Within r²SCAN, ZnGa3Sn (P2_1/m, #11) is found to have a spectral width of the indefinite-permittivity range of 0.00 eV and an average interband ε₂ between 800 and 2500 nm of 91.
Hf2CN (P4/mmm, #123) was studied in r²SCAN, where its spectral width of the indefinite-permittivity range equals 0.00 eV and its average interband ε₂ between 800 and 2500 nm equals 12.
Ca2Au3Ga4Bi (P-4m2, #115) was studied in r²SCAN, where its spectral width of the indefinite-permittivity range equals 0.00 eV and its average interband ε₂ between 800 and 2500 nm equals 45.
La2Pt6As (C2/m, #12) was studied in r²SCAN, where its spectral width of the indefinite-permittivity range equals 0.00 eV and its average interband ε₂ between 800 and 2500 nm equals 41.
Within r²SCAN, Ca2MgZn (P4/mmm) is found to have a spectral width of the indefinite-permittivity range of 0.00 eV and an average interband ε₂ between 800 and 2500 nm of 7.4.
Au2ZnGa2 (P6_3/mmc, #194) was studied in r²SCAN, where its spectral width of the indefinite-permittivity range equals 0.00 eV and its average interband ε₂ between 800 and 2500 nm equals 40.
Within r²SCAN, Ni2Ru2Rh (C2/m, #12) is found to have a spectral width of the indefinite-permittivity range of 0.00 eV and an average interband ε₂ between 800 and 2500 nm of 103.
Within r²SCAN, PdCuGa5 (C2/c, #15) is found to have a spectral width of the indefinite-permittivity range of 0.00 eV and an average interband ε₂ between 800 and 2500 nm of 73.
Within r²SCAN, Ta5Nb6Rh (Cmmm, #65) is found to have a spectral width of the indefinite-permittivity range of 0.00 eV and an average interband ε₂ between 800 and 2500 nm of 52.
Within r²SCAN, La2Mg16Al (R3m, #160) is found to have a spectral width of the indefinite-permittivity range of 0.00 eV and an average interband ε₂ between 800 and 2500 nm of 63.
Within r²SCAN, V4C2P (Cmcm, #63) is found to have a spectral width of the indefinite-permittivity range of 0.00 eV and an average interband ε₂ between 800 and 2500 nm of 51.
La5Cu2Au5 (C2/m) was studied in r²SCAN, where its spectral width of the indefinite-permittivity range equals 0.00 eV and its average interband ε₂ between 800 and 2500 nm equals 46.
Within r²SCAN, Y2Ni3Ga4Al (P-4m2) is found to have a spectral width of the indefinite-permittivity range of 0.00 eV and an average interband ε₂ between 800 and 2500 nm of 33.
Nb6Mo5Pt (Immm, #71) was studied in r²SCAN, where its spectral width of the indefinite-permittivity range equals 0.00 eV and its average interband ε₂ between 800 and 2500 nm equals 65.
Within r²SCAN, AuSi (C2/m, #12) is found to have a spectral width of the indefinite-permittivity range of 0.02 eV and an average interband ε₂ between 800 and 2500 nm of 11.
CaNi2In2 (C2/m) was studied in r²SCAN, where its spectral width of the indefinite-permittivity range equals 0.00 eV and its average interband ε₂ between 800 and 2500 nm equals 41.
SrCu6Sb4 (P-6, #174) was studied in r²SCAN, where its spectral width of the indefinite-permittivity range equals 0.00 eV and its average interband ε₂ between 800 and 2500 nm equals 52.
CaY2Au3In3 (Amm2, #38) was studied in r²SCAN, where its spectral width of the indefinite-permittivity range equals 0.13 eV and its average interband ε₂ between 800 and 2500 nm equals 28.
Within r²SCAN, Sr2Ag3Zn4Al (P-4m2, #115) is found to have a spectral width of the indefinite-permittivity range of 0.00 eV and an average interband ε₂ between 800 and 2500 nm of 41.
Mg14ZnSn (Amm2, #38) was studied in r²SCAN, where its spectral width of the indefinite-permittivity range equals 0.00 eV and its average interband ε₂ between 800 and 2500 nm equals 84.
Y2ZrIr3 (P6_3/mmc, #194) was studied in r²SCAN, where its spectral width of the indefinite-permittivity range equals 0.00 eV and its average interband ε₂ between 800 and 2500 nm equals 38.
Within r²SCAN, SrNiAs (I4_1md, #109) is found to have a spectral width of the indefinite-permittivity range of 0.00 eV and an average interband ε₂ between 800 and 2500 nm of 14.
Within r²SCAN, La2Ni4AuSn3 (P-4m2, #115) is found to have a spectral width of the indefinite-permittivity range of 0.00 eV and an average interband ε₂ between 800 and 2500 nm of 28.
Within r²SCAN, CaPd3Al2 (P6/mmm) is found to have a spectral width of the indefinite-permittivity range of 0.00 eV and an average interband ε₂ between 800 and 2500 nm of 36.
Within r²SCAN, Y3Mg2Zn2 (C2/m, #12) is found to have a spectral width of the indefinite-permittivity range of 0.00 eV and an average interband ε₂ between 800 and 2500 nm of 28.
Within r²SCAN, Dy5Au2Sb (I4/mcm, #140) is found to have a spectral width of the indefinite-permittivity range of 0.00 eV and an average interband ε₂ between 800 and 2500 nm of 35.
Pt2GaSn (P-6m2) was studied in r²SCAN, where its spectral width of the indefinite-permittivity range equals 0.28 eV and its average interband ε₂ between 800 and 2500 nm equals 9.0.
Fe2Rh3Pd (P4/mmm, #123) was studied in r²SCAN, where its spectral width of the indefinite-permittivity range equals 0.00 eV and its average interband ε₂ between 800 and 2500 nm equals 45.
Y4Pd3Si (Pmm2, #25) was studied in r²SCAN, where its spectral width of the indefinite-permittivity range equals 0.00 eV and its average interband ε₂ between 800 and 2500 nm equals 33.
Within r²SCAN, V2W4Mo3 (P-3m1, #164) is found to have a spectral width of the indefinite-permittivity range of 0.00 eV and an average interband ε₂ between 800 and 2500 nm of 38.
Within r²SCAN, BaIn2Sn3 (C2/m, #12) is found to have a spectral width of the indefinite-permittivity range of 0.00 eV and an average interband ε₂ between 800 and 2500 nm of 62.
Mg3Ag4Al2 (C2/m, #12) was studied in r²SCAN, where its spectral width of the indefinite-permittivity range equals 0.00 eV and its average interband ε₂ between 800 and 2500 nm equals 33.